[r2SCAN on HSE06 geometries] c-BN, defect pair of beryllium on the boron site and the nitrogen vacancy, charge -1, spin 1/2, about Cs symmetry, nucleus: B with 4 N at 1.56 to 1.57 Å, 2.5 Å from the atom with the most spin: ¹¹B quadrupolar coupling constant CQ = -0.12 MHz, atomic spin population (Voronoi partitioning) = 0.012 electrons